Calculated properties

Task: estimate the PBEsol result for a (10-10)-oriented hcp metallic silver surface (P6_3/mmc, #194) (d_slab = 7.5 Å) (remark: doubtful).
Answer: density of states N(E) averaged over approximately EF ± 0.2 eV 0.277 states/eV per atom

Task: estimate the PBEsol result for a (100) slab of molybdenum diphosphide (MoP2) (C2/m, #12) (d_slab = 3.7 Å).
Answer: density of states N(E) averaged over approximately EF ± 0.2 eV 0.642 states/eV per atom

Q: What does PBEsol give for a (001)-oriented Al12W surface (Im-3, #204) (d_slab = 7.5 Å) (remark: doubtful: the k-mesh, or the interpolation on it, may be too coarse)?
A: The density of states N(E) averaged over approximately EF ± 0.2 eV is 0.391 states/eV per atom.

Q: What does PBEsol give for a (10-10) film of SrIn2 (about 9 Å thick, with Mg for the outermost In) (remark: doubtful)?
A: The density of states N(E) averaged over approximately EF ± 0.2 eV is 0.730 states/eV per atom.

Q: What does revPBE give for a (001)-oriented VTiSi4 surface (P2/c, #13) (d_slab = 4.1 Å)?
A: The density of states N(E) averaged over approximately EF ± 0.2 eV is 0.703 states/eV per atom.

Q: What does r²SCAN give for a (100)-oriented AlGaNi4Re2 surface (C2/m, #12) (d_slab = 10.6 Å)?
A: The density of states N(E) averaged over approximately EF ± 0.2 eV is 1.075 states/eV per atom.

Q: What does PBE give for a (100)-oriented monoclinic cobalt monogermanide surface (d_slab = 17.1 Å)?
A: The density of states N(E) averaged over approximately EF ± 0.2 eV is 0.668 states/eV per atom.

Q: What does LDA give for a (100)-oriented NiIrTi2Si2 surface (Pmn2_1, #31) (d_slab = 5.6 Å)?
A: The density of states N(E) averaged over approximately EF ± 0.2 eV is 1.085 states/eV per atom.

Q: What does PBE give for a (11-20)-oriented AgCo surface (P-6m2, #187) (d_slab = 4.0 Å)?
A: The density of states N(E) averaged over approximately EF ± 0.2 eV is 0.993 states/eV per atom, the spin polarisation in the vicinity of the Fermi level is -63.10 % and the maximum local spin moment is 1.958 μ_B.

Q: What does rev-vdW-DF2 give for a two-dimensional structure of SnSTe (P3m1, #156) (thickness of 5 layers)?
A: The density of states N(E) averaged over approximately EF ± 0.2 eV is 0.383 states/eV per atom.

Q: What does rev-vdW-DF2 give for a two-dimensional structure of SnTaS4 (P2/m, #10) (1 layer thick)?
A: The density of states N(E) averaged over approximately EF ± 0.2 eV is 0.443 states/eV per atom.

Q: What does LDA give for the (100) surface of TiNbGe2 (Cmmm) (5.4 Å film)?
A: The density of states N(E) averaged over approximately EF ± 0.2 eV is 1.072 states/eV per atom.

Task: estimate the PBEsol result for TiNiGe2 (Pmn21).
Answer: density of states N(E) averaged over approximately EF ± 0.2 eV 0.418 states/eV per atom

Q: What does PBE give for WGeSi (Cmmm)?
A: The density of states N(E) averaged over approximately EF ± 0.2 eV is 0.194 states/eV per atom.

Task: estimate the PBE result for SnGe2 (P-3m1, #164).
Answer: density of states N(E) averaged over approximately EF ± 0.2 eV 0.065 states/eV per atom

Task: estimate the vdW-DF-C09 result for the (100) surface of Ni2Cu5 (C2/m) (12.4 Å film).
Answer: density of states N(E) averaged over approximately EF ± 0.2 eV 0.628 states/eV per atom

Q: What does WC give for a (111)-oriented L12 Ag3Mg surface (d_slab = 4.7 Å)?
A: The density of states N(E) averaged over approximately EF ± 0.2 eV is 0.356 states/eV per atom.

Task: estimate the PBE result for a (001) thin film of cadmium monoxide (CdO) (ca. 7 Å thick, outermost cadmium exchanged for manganese).
Answer: density of states N(E) averaged over approximately EF ± 0.2 eV 0.068 states/eV per atom, spin polarisation in the vicinity of the Fermi level 97.71 % and maximum local spin moment 4.893 μ_B

Task: estimate the PBE result for a (110)-oriented B2 PtAl surface (Pm-3m, #221) (d_slab = 10.8 Å).
Answer: density of states N(E) averaged over approximately EF ± 0.2 eV 0.355 states/eV per atom

Q: What does r²SCAN give for a (100) film of IrCoGeSi (about 14 Å thick (on the ordered crystal's own axes), with Pd for the outermost Ge)?
A: The density of states N(E) averaged over approximately EF ± 0.2 eV is 0.338 states/eV per atom, the spin polarisation in the vicinity of the Fermi level is 4.62 % and the maximum local spin moment is 1.609 μ_B.

Task: estimate the optB88-vdW result for a (001) thin film of nickel monosilicide (NiSi) (approximately 11 Å thick).
Answer: density of states N(E) averaged over approximately EF ± 0.2 eV 0.391 states/eV per atom

Q: What does RPBE+D3 give for a (101) thin film of copper monoxide (CuO) (approximately 10 Å thick)?
A: The density of states N(E) averaged over approximately EF ± 0.2 eV is 0.619 states/eV per atom.

Q: What does vdW-DF-cx give for a (11-20)-oriented WHfN2 surface (P-6m2, #187) (d_slab = 4.4 Å)?
A: The density of states N(E) averaged over approximately EF ± 0.2 eV is 0.755 states/eV per atom.

Task: estimate the PBEsol result for a (101)-oriented CuAl2-type FeZr2 surface (d_slab = 8.3 Å).
Answer: density of states N(E) averaged over approximately EF ± 0.2 eV 1.264 states/eV per atom